Calculated properties

Task: estimate the r2SCAN result for the (0001) surface of Ta2Cr2C3 (tantalum chromium carbide) (R-3m, no. 166).
Answer: γ_surf 1.6 J/m²

Q: What does r2SCAN+rVV10 give for SrPdGe3 (I4mm)?
A: The rigidity modulus is 33 GPa and the Young's modulus of elasticity is 87 GPa.

Task: estimate the the study of doping limits (r2SCAN, against HSE06's band edges) result for K3V5O14 (P31m).
Answer: depth of the n-type pinning level below the bottom of the conduction band 0.03 eV

Q: What does r2SCAN give for Ti2Si3 (Pmmn)?
A: The magnetization M is 0.0 μ_B/atom.

Task: estimate the the study of a defect (r2SCAN, against HSE06's band edges) result for Cu at an interstitial site in In4ZnP4S (R3m, no. 160).
Answer: energy of formation of the defect with the Fermi energy at the gap centre, in the growth limit that favours it 0.81 eV and energy to form the interstitial from its elemental reservoir at a mid-gap Fermi level 0.81 eV

Q: What does r2SCAN give for the (100) surface of SrWN3 (P21/c) (remark: may be polar)?
A: The γ_surf is 0.7 J/m².

Q: What does r2SCAN give for 4H-SnS2 (P63mc)?
A: The rigidity modulus is 17 GPa and the Young's modulus of elasticity is 42 GPa.

Q: What does HSE06 give for CdCu2GeTe2Se2 (C2, no. 5)?
A: The calculated minimum direct band gap is 0.81 eV, the calculated fundamental gap including spin–orbit effects is 0.67 eV, the mass density is 5.78 g/cm^3 and the E_compound − E_competing phases is 11 meV per atom.

Task: estimate the GW (G0W0@r2SCAN) result for GaMg2SbN4 (Pmn2_1, no. 31) (start: r²SCAN).
Answer: calculated band gap 3.1 eV

Task: estimate the r2SCAN result for Mg8ScIr7F48 (magnesium scandium iridium fluoride) (R-3, no. 148) (remark: the magnetic order is undecided).
Answer: maximum on-site magnetic moment 0.58 μ_B, magnetization 0.12 T, spin polarization ratio at the Fermi energy (absolute value) 100 % and energy of the lowest non-ferromagnetic order relative to the ferromagnetic state 0.0 meV per magnetic atom

Q: What does r2SCAN give for CuPt-ordered Ga2AsP?
A: The mass density is 4.74 g/cm^3, the E_compound − E_competing phases is 10 meV per atom and the E_coh is 3.46 eV/atom.

Task: estimate the r2SCAN+rVV10 result for the neutral Ag vacancy in CuAg2AsSe4 (I-42m, no. 121) (μ_Ag at the Ag-rich limit).
Answer: defect formation enthalpy ΔHf 0.2 eV